First-principles data

NaH [Fm-3m, no. 225]; the RPA on a second structure type (on r2SCAN's orbitals); random phase approximation (RPA) relative energy of the sphalerite-type structure: 63 meV per atom; absolute value of the energy difference with respect to the sphalerite-type structure in the random-phase approximation: 63 meV per atom
HgPo [Fm-3m, no. 225]; the RPA on a second structure type (on r2SCAN's orbitals); random phase approximation (RPA) relative energy of the sphalerite-type structure: -13 meV per atom
rock-salt GaN [Fm-3m, no. 225]; the RPA on a second structure type (on r2SCAN's orbitals); random phase approximation (RPA) relative energy of the sphalerite-type structure: -464 meV per atom